At the r2SCAN+U level, BaLi2MnO8V2 [P-3] shows an average net Bader charge per Li atom of 0.90 e, an average net Bader charge per Ba atom of 1.62 e, an average net Bader charge per Mn atom of 1.63 e, an average net Bader charge per V atom of 2.24 e and an average net Bader charge per O atom of -1.19 e. According to r2SCAN, Ag6AlZn5 [Cmmm] has an average net Bader charge per Ag atom of -0.45 e, an average net Bader charge per Zn atom of 0.30 e and an average net Bader charge per Al atom of 1.20 e. At the r2SCAN level, AlAuPd6 [P4/mmm] shows an average net Bader charge per Pd atom of -0.28 e, an average net Bader charge per Au atom of -0.18 e and an average net Bader charge per Al atom of 1.83 e. According to r2SCAN+U, Na2NpO6U [P21/c] has an average net Bader charge per Na atom of 0.89 e, an average net Bader charge per U atom of 2.83 e, an average net Bader charge per Np atom of 2.72 e and an average net Bader charge per O atom of -1.22 e.